compound; space group; system; method; remark; surface energy [J/m2]
ordered Ga0.2Al0.8As0.2Sb0.8; Imm2; (100) facet, 6.4 Å thin film; DFT (r2SCAN); -; 0.68
Hg2ZnSTe2; I-4m2; (100) facet, 4.3 Å thin film; HSEsol; doubtful: it includes the strain energy of another functional's geometry; 0.19
YGeS; I4/mmm; (100) surface, 3.7 Å film; vdW-DF3-opt2; doubtful: it includes the strain energy of another functional's geometry; 1.00
2H-CuAlO2; -; (10-10) facet, 7.4 Å thin film; r2SCAN+D3(BJ); -; 1.42
B2CS; I-42d; (110) facet, 8.8 Å thin film; DFT (r2SCAN); -; 1.67
Ba2ZnSn; Fm-3m; (110) surface, 5.8 Å film; DFT (LDA); doubtful: it includes the strain energy of another functional's geometry; 0.55
Hf6Zr2N; Fm-3m; (111) facet, 5.1 Å thin film; hybrid DFT (HSE06); doubtful: it includes the strain energy of another functional's geometry; 1.80
Ta5RhPt4; P4/mmm; (101) facet, 11.1 Å thin film; MACE-MPA-0 (machine-learned potential); -; 2.51
CuGe; P63/mmc; (11-20) surface, 11.3 Å film; DFT (PBEsol); -; 1.14
Nb3Rh; Fm-3m; (110) facet, 6.8 Å thin film; HISS+SOC; doubtful: it includes the strain energy of another functional's geometry; 2.72
SnPtO4; I4_1md; (110) facet, 6.9 Å thin film; DFT (r2SCAN); -; 1.78
MoGeO2; R-3m; (11-20) surface, 8.4 Å film; vdW-DF2; doubtful: it includes the strain energy of another functional's geometry; 0.66
Lu2S2Te; Immm; (010) facet, 5.2 Å thin film; hybrid DFT (HSE06); -; 0.35
Zr5In3; Fmmm; (110) surface, 7.6 Å film; DFT (PBEsol); -; 1.49
WFeIr2; I4/mmm; (100) surface, 7.7 Å film; PET-OMat-S (machine-learned potential); -; 3.01
ordered In0.25Ga0.5Al0.25P; P3m1; (11-20) facet, 5.9 Å thin film; BLYP+D3(BJ); doubtful: it includes the strain energy of another functional's geometry; 1.07
Zr5Zn4Ga; P4/mmm; (110) surface, 8.7 Å film; DFT (PBEsol); -; 1.74
MoPtPdNi; P4mm; (110) surface, 3.8 Å film; hybrid DFT (HSE06); doubtful: it includes the strain energy of another functional's geometry; 2.22
IrB; Pnma; (001) facet, 8.1 Å thin film; DFT (r2SCAN); doubtful: it includes the strain energy of another functional's geometry; 2.48
RuRh2Pt; I-4m2; (100) facet, 9.5 Å thin film; TM; doubtful: it includes the strain energy of another functional's geometry; 3.08
Sr3Cu2Ge3; Cmcm; (010) facet, 11.4 Å thin film; DFT (r2SCAN); -; 0.77
Ti4FeZn; P4/mmm; (110) surface, 10.4 Å film; SevenNet-l3i5 (machine-learned potential); -; 1.38
In2BiTe; Cmcm; (001) facet, 6.1 Å thin film; PET-OMat-S (machine-learned potential); -; 0.12
Mg2MnPd3; P-3m1; (10-10) facet, 3.8 Å thin film; hybrid DFT (HSE06); "not the ground state; doubtful: it includes the strain energy of another functional's geometry"; 1.35
Si4C; R-3m; (11-20) facet, 5.2 Å thin film; DFT (PBEsol); -; 1.04
LaSc5Al4; P4/mmm; (101) surface, 13.2 Å film; PET-OMAD-S (machine-learned potential); -; 1.33
AgSnCrSe3; Cmcm; (110) facet, 10.8 Å thin film; vdW-DF2; doubtful: it includes the strain energy of another functional's geometry; 0.36
ScTi3In3; P6_3/m; (10-11) facet, 7.8 Å thin film; DFT (PBEsol); -; 1.51
CaVB4; P6/mmm; (11-20) facet, 9.1 Å thin film; vdW-DF-cx; doubtful: it includes the strain energy of another functional's geometry; 2.45
Mg7Sn; I4/mmm; (100) surface, 11.2 Å film; vdW-DF-cx; doubtful: it includes the strain energy of another functional's geometry; 0.84
IrSbTe; P2_13; (001) facet, 12.8 Å thin film; SCAN; doubtful: it includes the strain energy of another functional's geometry; 1.15
CoGa2; Fddd; (010) facet, 6.5 Å thin film; DFT (r2SCAN); -; 1.42